Calculations on diffusion of the pair of substitutional Zr and a vacancy on Si sites along the (114)[1-10] symmetric tilt grain boundary in C11b WSi2 with RPBE (remark: not checked against measurements; may be too low, as the bulk's cell is small) yield a segregation energy from the same defect in bulk WSi2 (negative if bound) of -4.07 eV.